{"compound": "HgMg2SSe2", "space_group": "Imm2", "method": "MACE-MPA-0 (machine-learned potential)", "shear modulus (Hill average) [GPa]": 16.33, "Young's modulus (Hill average) [GPa]": 43.76}
{"compound": "antiperovskite Sr₃PbO", "method": "DFT-r2SCAN", "shear modulus (Hill average) [GPa]": 38.62, "Young's modulus (Hill average) [GPa]": 90.77, "elastic constant C11 [GPa]": 93.34, "elastic constant C12 [GPa]": 23.18, "elastic constant C44 [GPa]": 41.19, "Poisson's ratio (Hill average)": 0.175}
{"compound": "ZnSO₄", "space_group": "#216", "method": "DFT-PBEsol", "shear modulus (Hill average) [GPa]": 8.30, "Young's modulus (Hill average) [GPa]": 24.06, "elastic constant C11 [GPa]": 83.80, "elastic constant C12 [GPa]": 75.65, "elastic constant C44 [GPa]": 13.31}
{"compound": "WNi2Al", "space_group": "Fm-3m", "method": "PET-OMat-S (machine-learned potential)", "shear modulus (Hill average) [GPa]": 43.64, "Young's modulus (Hill average) [GPa]": 122.5, "elastic constant C11 [GPa]": 227.3, "elastic constant C12 [GPa]": 201.8, "elastic constant C44 [GPa]": 92.79, "Poisson's ratio (Hill average)": 0.403}
{"compound": "BiSbO2S2", "space_group": "Cmmm", "method": "MACE-MPA-0 (machine-learned potential)", "shear modulus (Hill average) [GPa]": 30.26, "Young's modulus (Hill average) [GPa]": 79.55}
{"compound": "diamond-cubic Ge", "space_group": "Fd-3m", "method": "DFT-PBE", "shear modulus (Hill average) [GPa]": 44.04, "Young's modulus (Hill average) [GPa]": 106.2, "elastic constant C11 [GPa]": 104.4, "elastic constant C12 [GPa]": 37.87, "elastic constant C44 [GPa]": 53.14, "Poisson's ratio (Hill average)": 0.205, "experiment": "shear modulus = 53 GPa, Young's modulus = 138 GPa, C11 = 129 GPa (diamond), C12 = 48.3 GPa (diamond, 300 K), C44 = 67.7 GPa (diamond, single crystal, 300 K), Poisson's ratio = 0.278 (close to -s12/s11, cube-axis value)"}
{"compound": "Hf3Zr4C2N5", "space_group": "I4mm", "method": "PET-MAD-S 1.6 (machine-learned potential)", "shear modulus (Hill average) [GPa]": 141.4, "Young's modulus (Hill average) [GPa]": 346.7, "elastic constant C11 [GPa]": 390.1, "elastic constant C12 [GPa]": 171.5, "elastic constant C13 [GPa]": 72.86, "elastic constant C33 [GPa]": 480.8}
{"compound": "SrHfP2", "space_group": "R-3m", "method": "SevenNet-l3i5 (machine-learned potential)", "shear modulus (Hill average) [GPa]": 43.10, "Young's modulus (Hill average) [GPa]": 110.1, "elastic constant C11 [GPa]": 138.8, "elastic constant C12 [GPa]": 48.68, "elastic constant C13 [GPa]": 60.13, "elastic constant C33 [GPa]": 124.8}